Calculated properties

When an O atom (neighbours Ga at 1.90 Å (which has 4 O), Ga at 1.90 Å (4 O), Ga at 1.98 Å (4 O)) in InGaZnO4 (amorphous, quench rate = 3 K/ps) (quenched structure 3, no defects, broadening of 1 eV, energy axis shifted so the ZnO peak matches experiment) is calculated with LAK with a full core hole on r²SCAN geometries (remark: such values missed their lab check; a learned potential made the glass), the photon energy at which the O K-edge absorption cross section first reaches 0.25 Mb is 532.72 eV, the O K-edge absorption centroid position in the 528–548 eV window is 538.50 eV, the location of the 1st of 2 maxima in the O K-edge absorption cross-section is 535.0 eV and the energy of the 2nd of 2 maxima in the oxygen K-edge X-ray absorption spectrum is 536.6 eV.